Formula & Symmetry & Method & Result \\
\hline
C4H14Cl4HgN2 & P21/c & r2SCAN+rVV10 & quadrupole coupling size (Hg) 252 MHz; highest NQR line (Hg) 127 MHz \\
monoclinic ScIrCl$_{6}$ & No. 5 & r2SCAN+rVV10 & quadrupole coupling size (Ir) 28.4 MHz; highest NQR line (Ir) 14.7 MHz \\